Relaxed structures from a DFT study of N on O's site next to a vacancy of O in SnO (P4/nmm)

They can include metastable forms, forms that only their symmetry keeps from distorting, and reference structures, such as a clean host or a free molecule. Many lattices were held, and may come from another functional. Learned potentials proposed many of the starting structures, and made any amorphous part.

A supercell with the defect (1 N, 58 O and 60 Sn atoms, charge +1), relaxed in r2SCAN:
119
Lattice="-3.8079 -7.6159 9.8774 7.6159 3.8079 9.8774 -7.6159 11.4238 0" pbc="T T T"
Sn -2.917 4.817 1.17
Sn -6.539 8.682 1.249
Sn -0.967 -0.945 3.813
Sn -0.994 2.837 3.791
Sn -4.779 2.856 3.795
Sn -0.954 6.63 3.782
Sn -4.768 6.691 3.801
Sn -4.756 10.488 3.783
O 0.959 -0.929 4.932
O -4.783 0.911 4.908
O 0.945 2.833 4.886
O -4.764 4.784 4.919
O -2.853 6.681 4.943
O -0.931 8.566 4.88
O -2.826 10.479 4.886
O -4.742 12.376 4.917
O -0.942 -2.837 4.983
O -2.876 -0.973 4.973
O -0.983 0.959 4.975
O -2.912 2.844 4.965
O -0.977 4.722 4.964
O -6.64 6.704 4.991
O -4.737 8.609 4.958
Sn -2.849 -2.86 6.141
Sn -2.893 0.94 6.113
Sn 0.956 0.964 6.077
Sn 0.948 4.717 6.084
Sn -6.635 4.776 6.137
Sn -2.88 4.756 6.1
Sn -6.647 8.603 6.119
Sn -2.821 8.593 6.053
Sn -2.822 12.397 6.056
Sn -0.925 10.333 8.587
Sn -0.915 14.485 8.639
Sn -4.761 -0.985 8.722
Sn -0.993 -0.985 8.714
Sn -0.985 2.828 8.717
Sn 2.898 2.772 8.737
Sn -4.785 2.856 8.72
Sn -0.922 6.554 8.713
Sn -8.559 6.665 8.724
Sn -4.724 6.684 8.725
Sn 2.812 6.683 8.727
Sn -4.752 10.514 8.739
Sn -8.643 2.86 8.757
O -0.898 8.526 9.726
O -2.88 -4.771 9.801
O -6.669 -0.962 9.833
O 0.93 -0.949 9.833
O -4.749 0.915 9.841
O 0.952 2.792 9.839
O 2.934 4.641 9.83
O -4.754 4.783 9.848
O 6.523 4.875 9.786
O 2.698 8.705 9.839
O -4.796 -2.873 9.949
O -0.951 -2.879 9.892
O -2.868 -1.004 9.901
O -1.003 0.934 9.86
O 4.946 2.645 9.908
N -10.591 2.812 9.869
O -6.636 2.846 9.933
O -2.887 2.854 9.888
O -0.941 4.708 9.918
O -8.541 4.779 9.899
O 0.989 6.594 9.942
O -6.6 6.724 9.879
O -2.816 6.66 9.889
O 4.616 6.76 9.923
O -4.642 8.681 9.894
O -2.617 10.654 9.875
O 0.728 10.718 9.878
O -8.524 0.931 10.008
O 2.848 0.906 10.034
Sn -2.881 -6.699 11.009
Sn -2.861 -2.907 11.045
Sn 0.958 -2.834 11.028
Sn -2.883 0.927 11.028
Sn 0.865 0.929 11.049
Sn -2.869 4.74 11.042
Sn 0.978 4.679 11.036
Sn -6.638 4.768 11.031
Sn 4.742 4.796 11.026
Sn -2.781 8.577 11.01
Sn 0.907 8.606 11.02
Sn -6.599 0.951 11.057
Sn 4.648 0.94 11.163
Sn -0.95 -4.766 13.622
Sn -0.99 -0.973 13.645
Sn -4.736 2.877 13.615
Sn -0.974 2.861 13.643
Sn -4.75 6.707 13.638
Sn 2.862 -0.939 13.703
Sn 2.851 2.815 13.689
Sn -0.916 6.697 13.684
Sn -0.922 10.493 13.705
O 0.966 -4.736 14.79
O -0.967 -2.875 14.795
O 2.852 -2.822 14.838
O -2.878 -0.989 14.845
O 0.923 -0.946 14.79
O -1.008 0.941 14.782
O 0.927 2.821 14.789
O -2.861 2.878 14.82
O -4.739 4.798 14.753
O -0.944 4.778 14.797
O -2.842 6.717 14.788
O 2.844 0.93 14.88
O 0.976 6.667 14.867
O -0.918 8.576 14.871
O -2.843 10.467 14.851
Sn -2.875 0.952 15.938
Sn -2.855 4.794 15.943
Sn 0.928 -2.856 15.953
Sn 0.9 0.942 15.964
Sn 0.946 4.741 15.97
Sn -2.844 8.574 15.978
Sn 2.811 -0.859 18.584
Sn -0.982 2.946 18.606
